Calculated properties

r²SCAN gives K2CdSnS4 (I-42m) a conduction-band effective mass of 0.34 mₑ. AM05 gives Ag2In2Zr2Te3Se3 (Pm, No. 6) a calculated electronic band gap of 0.17 eV.